DFT results

According to transition-state theory on optB88-vdW//r2SCAN+rVV10, the reaction F* + MoOCl4 → Cl* + MoOFCl3 on a-HfO2 (F coverage: 6.7 nm⁻²) (supercell area 1.19 nm², p_gas = 10 Pa) (remark: r2SCAN+rVV10 missed its lab check on sticking probabilities; one patch of a glass that a learned potential made; the slab has a lower form; with estimated vibrations) has an Arrhenius activation energy referenced to the adsorbed state at 250 °C of 1.12 eV, a log10 k_fwd (k_fwd in s⁻¹, adsorbed reactant) at 250 °C of 2.0, a log kb (base 10, backward reaction, s⁻¹) at 250 °C of 4.3 and a log10 of the reactive sticking probability at 250 °C of -1.9.